[r²SCAN+rVV10] PdPtAuTe4 [Imma]: nearest-neighbour bond length d(Au–Te) = 2.69 angstrom, nearest-neighbour bond length d(Pd–Te) = 2.70 angstrom, nearest-neighbour bond length d(Pt–Te) = 2.70 angstrom
[r²SCAN] TaMo₃Ga₂C₂ [#156]: plasma energy = 4.64 eV, RMS Fermi velocity = 4.53 ×10⁵ m/s, ρ0 × λ = 11.3 ×10⁻¹⁶ Ω m², lowest plasma frequency ωp = 2.47 eV, largest principal value of ωp = 5.41 eV, product of bulk resistivity and mean free path (ρ0λ) along the optimal axis = 8.67 ×10⁻¹⁶ Ω m²
[r²SCAN] Ti₃Ir₂In₃ [#189]: plasma energy = 2.05 eV, RMS Fermi velocity = 3.23 ×10⁵ m/s, ρ0 × λ = 40.1 ×10⁻¹⁶ Ω m², lowest plasma frequency ωp = 1.62 eV, largest principal value of ωp = 2.70 eV, product of bulk resistivity and mean free path (ρ0λ) along the optimal axis = 25.6 ×10⁻¹⁶ Ω m²
[r²SCAN] Ba₂Pt₅Ag₅ [#47]: interband ε2 at 3 eV = 11, interband ε2 at 5 eV = 4.6
[r²SCAN] LaSn₂ [#65]: formation energy per atom = -0.7 eV per atom
[r²SCAN+rVV10] PbY5Te4 [I4/m]: occupation n_6s per Pb atom = 1.4, centroid of the occupied Pb 6s PDOS (EF = 0) = -9.27 eV, occupation n_6p per Pb atom = 3.3, centroid of the occupied Pb 6p PDOS (EF = 0) = -2.13 eV, occupation n_4d per Y atom = 2.1, occupation n_5s per Te atom = 1.6
[r²SCAN] MgPdAs [#129]: mean Mg Bader volume = 6.3 Å³, mean Pd Bader volume = 18.9 Å³, mean As Bader volume = 27.8 Å³
[r²SCAN+U] calcium manganese oxide [#62]: largest sphere-integrated spin magnetic moment = 2.53 μB, average spin splitting in the highest 1 eV of occupied states = 0.021 eV, average spin splitting in the lowest 1 eV of unoccupied states = 0.011 eV, E(best non-AM order) − E(best AM order) = 0.4 meV per magnetic atom; vs experiment: ordered moment = 2.6 μB (perovskite, for Mn, neutron diffraction)
[r²SCAN] MgPdPtSn [#216]: shear modulus = 36.8 GPa, elastic modulus (E) = 102 GPa, lateral contraction ratio ν = 0.38, mass per unit volume = 11 g/cm3, bulk modulus B = 140 GPa, universal elastic anisotropy index = 3.7
[r²SCAN] HoErAc2O6 [P21/c]: density of states effective mass for electrons = 0.36 m₀, CB effective density of states at room temperature = 5.3e+18 per cm³, CB1–CB2 separation = 0.28 eV, hole effective mass mp* = 3.3 m₀, valence-band density-of-states effective mass = 6.9 m₀, valence-band effective DOS at room temperature = 4.6e+20 per cm³
[r²SCAN] ScPd2Au [Pmmn]: bulk modulus B = 152 GPa
[r²SCAN+U] V2O3F3 [P1]: largest sphere-integrated spin magnetic moment = 0.76 μB
[r²SCAN] Sc₂Pt₂Ag [#127]: interband ε2 at 0.5 eV = 84, interband ε2 at 0.75 eV = 49, interband ε2 at 1 eV = 40, interband ε2 at 1.25 eV = 25, interband ε2 at 1.5 eV = 19, interband ε2 at 2 eV = 9.7
[r²SCAN] Hf₂ZrCoIr₂Al₃ [#38]: average volume per atom = 17 Å3/atom
[r²SCAN+U] GaVO₃ [#11]: formation energy per atom = -2.2 eV per atom
[r²SCAN] Sm2Co3Ga9 [Cmcm]: bulk resistivity times mean free path along the axis where the product is largest = 40.7 ×10⁻¹⁶ Ω m²